Ge3Si3N8 [R3], +3% uniaxial strain along [0001] by PBEsol (remark: doubtful) => reciprocal of the direction-averaged inverse hole effective mass 1.315 m₀
rubidium dibromoiodide [R-3m, No. 166] by PBEsol => reciprocal of the direction-averaged inverse hole effective mass 1.876 m₀
thallium hexafluoroantimonate [R-3, No. 148] by PBEsol+U => reciprocal of the direction-averaged inverse hole effective mass 3.173 m₀
ZrSnS2Se2 [P3m1, No. 156] by rev-vdW-DF2 => reciprocal of the direction-averaged inverse hole effective mass 0.313 m₀
Mo3SSe5 [Cm, No. 8], biaxial ε∥ = -1.5%, (001) plane by GFN1-xTB (tight binding) => reciprocal of the direction-averaged inverse hole effective mass 1.582 m₀
C8H6I2N2 [Pca2_1, No. 29] by r²SCAN+D3(BJ) => reciprocal of the direction-averaged inverse hole effective mass 2.406 m₀
In2ZrCl6 [P-3m1] by SCAN+rVV10 => reciprocal of the direction-averaged inverse hole effective mass 0.922 m₀
AlGaO3 [C2/c], +1.6% biaxial strain in the (001) plane, other dimensions held by r²SCAN => reciprocal of the direction-averaged inverse hole effective mass 2.053 m₀, E(ε) − E(0) 6.693 meV/atom, average in-plane normal stress (+ tensile, − compressive) 7.108 GPa
Ba2SnO4 [Fddd] by r²SCAN+D3(BJ) (remark: doubtful) => reciprocal of the direction-averaged inverse hole effective mass 1.932 m₀
KNbO3 [Amm2], +4.5% shear strain between [001] and [100] by r²SCAN-L (remark: doubtful) => reciprocal of the direction-averaged inverse hole effective mass 1.698 m₀
magnesium bromide [I-42d, No. 122] by GAM (remark: doubtful) => reciprocal of the direction-averaged inverse hole effective mass 4.165 m₀
Ag3TaS3Te [R3m] by TASK => reciprocal of the direction-averaged inverse hole effective mass 0.659 m₀
CsAgSe [Cmcm] by PBEsol (remark: doubtful) => reciprocal of the direction-averaged inverse hole effective mass 0.469 m₀
M'-YTaO4 [P2/c], +2.4% shear strain between [010] and [001] by MGGAC => reciprocal of the direction-averaged inverse hole effective mass 1.992 m₀
RbMgCrI6 [P312, No. 149] by HSE06 (remark: doubtful) => reciprocal of the direction-averaged inverse hole effective mass 0.773 m₀
C6H8B2Te4 [P-1] by rVV10 => reciprocal of the direction-averaged inverse hole effective mass 1.113 m₀, Voigt–Reuss–Hill shear modulus 4.67 GPa, aggregate Young's modulus Y (VRH) 12.32 GPa, Poisson's ratio (Hill) 0.321
BI3 [P63/m], at 8 GPa by TASK => reciprocal of the direction-averaged inverse hole effective mass 0.547 m₀
Sc2S2Se [Immm, No. 71], shear strain of +3% between the [001] and [100] directions by r²SCAN (remark: doubtful) => reciprocal of the direction-averaged inverse hole effective mass 0.357 m₀
C12H4F4Cl2Se2 [P-1], -1% uniaxial strain along [010] by rVV10 (remark: doubtful) => reciprocal of the direction-averaged inverse hole effective mass 1.090 m₀
SrSi4O9 [C2, No. 5] by BLYP (remark: doubtful) => reciprocal of the direction-averaged inverse hole effective mass 2.362 m₀
In2O2ClBr [Pmm2] by vdW-DF-C09 (remark: doubtful) => reciprocal of the direction-averaged inverse hole effective mass 1.868 m₀
La2ScInO6 [P21/c], at 6 GPa by PBEsol (remark: doubtful) => reciprocal of the direction-averaged inverse hole effective mass 1.331 m₀
InScBrI3 [P1, No. 1] by r²SCAN+rVV10 => reciprocal of the direction-averaged inverse hole effective mass 1.000 m₀
BaLu2PdO5 [P4/mbm] by r²SCAN => reciprocal of the direction-averaged inverse hole effective mass 2.117 m₀, median optical excitation energy 7.911 eV
InGeTe3 [R-3, No. 148] by PBEsol+D3(BJ) (remark: doubtful) => reciprocal of the direction-averaged inverse hole effective mass 0.318 m₀
K4Cu2PSb [Amm2, No. 38] by PBEsol (remark: doubtful) => reciprocal of the direction-averaged inverse hole effective mass 1.605 m₀
C18H4F4N4S4 [P-1, No. 2], under 3 GPa pressure by r²SCAN+D3(BJ) => reciprocal of the direction-averaged inverse hole effective mass 1.290 m₀
Sc2Y2GaN5 [R-3m] by optB88-vdW => reciprocal of the direction-averaged inverse hole effective mass 0.598 m₀
C9H5N [P-1], at 2 GPa by rVV10 => reciprocal of the direction-averaged inverse hole effective mass 2.395 m₀
C18H8B2N4O4 [P-1, No. 2], under 2 GPa pressure by HSE06+D3(BJ) (remark: doubtful) => reciprocal of the direction-averaged inverse hole effective mass 0.958 m₀
WMoAs2Br2 [P3m1, No. 156], biaxial ε∥ = -2%, (0001) plane by r²SCAN+rVV10 => reciprocal of the direction-averaged inverse hole effective mass 1.599 m₀, E(ε) − E(0) 10.92 meV/atom, average in-plane normal stress (+ tensile, − compressive) -4.311 GPa
BaHfSb2O8 [P-3m1] by LMBJ (remark: doubtful) => reciprocal of the direction-averaged inverse hole effective mass 3.550 m₀